First-principles data

tetragonal Al3Hf12Ti (space group P4/mmm), cadmium incorporated on the aluminum sublattice (Cd_Al) (site 1 of 2), site fraction 1/6 | r²SCAN | lattice parameter a 4.353 Å | c-axis lattice parameter 17.40 Å | mean dopant-site bond length (CN = 12) 3.096 Å | relative change in mean atomic volume 0.612 %
KOsOCl4 (space group C2/m) | rVV10 (remark: doubtful) | magnetic moment 0.13 μB per atom
orthorhombic HgMg3S4 (space group Cmmm), neutral mercury antisite on the sulfur site (Hg_S) (next to 2 Hg and 4 Mg), 32 atoms per supercell | SCAN0 | computed max. energy gap near EF 1.266 eV | computed highest occupied to lowest unoccupied eigenvalue gap 0.877 eV
rhombohedral Cd4Se2Te3Zn (space group R3m) | r²SCAN | orientationally averaged effective hole mass (harmonic average) 0.265 m0
CaNi2SiAs (space group I4mm) | GGA-PBEsol | electronic density of states near the Fermi level (within about 0.4 eV) 0.616 states/eV per atom
orthorhombic Al3Co2Ni3 (space group Amm2) | LDA | magnetic moment 0.12 μB per atom
tetragonal InPd3Sn4Sr2 (space group P-4m2), neutral vacant tin site (Va_Sn) (site 3 of 3), pure-element reservoirs, 30-atom supercell | PET-OMAD-S (machine-learned potential) | defect formation enthalpy ΔHf 1.10 eV
trigonal Al4As6GaIn (space group P3m1), neutral aluminum antisite on the arsenic site (Al_As) (site 2 of 6), pure-element reservoirs, 48-atom supercell | HSE (remark: doubtful: it includes the strain energy of another functional's geometry) | defect formation enthalpy ΔHf 3.99 eV